DFT results

Formula; Space group; Case; Theory; Remark; Result
ZnCdNi4O8; F-43m; -; WC; -; "DOS near EF (about ±0.4 eV) 0.510 states/eV per atom; spin polarization P close to the Fermi level 79.00 %; maximum local spin moment 0.747 Bohr magnetons"
monoclinic H4CdZnO4; P2/m, no. 10; copper atom occupying a zinc lattice site, 1 of 4 replaced; rev-vdW-DF2; -; "total spin moment per cell 1 Bohr magnetons; maximum local spin moment 0.601 Bohr magnetons"
Ge3SSeTe; P3m1; (11-20) surface, 4.0 Å film; r²SCAN; doubtful: the cells may differ in a second way, such as a distortion that only some of them made, so their differences needn't come from the stated change; computed band-gap energy 1.2 eV
MnP-type IrSi (001) surface; Pnma, no. 62; t_film = 12.6 Å; revPBE; doubtful: it includes the strain energy of another functional's geometry; surface energy per unit area 2.1 J m⁻²
orthorhombic CaBi2; Cmcm, no. 63; -; revPBE+D3(BJ); -; DOS near EF (about ±0.2 eV) 0.366 states/eV per atom
InNbSi2; R3m; -; GGA-PBE; -; "DOS near EF (about ±0.2 eV) 0.440 states/eV per atom; average band velocity magnitude at EF 4.546 10⁵ m/s"
BiSbSeTe2; -; sheet; GGA-PBE; -; ionisation energy 5.2 eV
Cu4SnN4; P-43m; -; rSCAN; doubtful: it includes the strain energy of another functional's geometry; enthalpy of formation 0.7 eV/atom
orthorhombic CoNiSi2 (010) surface; Pmc2_1, no. 26; t_film = 11.7 Å; DFT-LDA; doubtful: it includes the strain energy of another functional's geometry; surface energy per unit area 3.4 J m⁻²
triclinic Cu2ZnSnSeS3; P1, no. 1; -; GGA-PBEsol; doubtful: the gap is so narrow that the bands may be crossed or inverted; computed band-gap energy 0.1 eV
orthorhombic Mg5Zn3; Amm2, no. 38; -; GGA-PBEsol; -; DOS near EF (about ±0.4 eV) 0.304 states/eV per atom
tetragonal ScGaAlN3; I4mm, no. 107; tin atom occupying an aluminum lattice site, -2% biaxial strain in the (001) plane, 1/5 doping; GGA-PBE; doubtful: it includes the strain energy of another functional's geometry; ΔE_sub 4.2 eV